First-principles data

Task: estimate the DFT (PBEsol) result for a neutral Be-site vacancy in Be2NbSi2Y [P-3m1, #164] (24-atom supercell, referenced to the pure elements) (remark: doubtful: it includes the strain energy of another functional's geometry).
Answer: E_form 0.8 eV

Task: estimate the DFT (PBE) result for a neutral La interstitial in LaMo6S8 [R-3] (30-atom cell, from the pure elements).
Answer: E_form 0.1 eV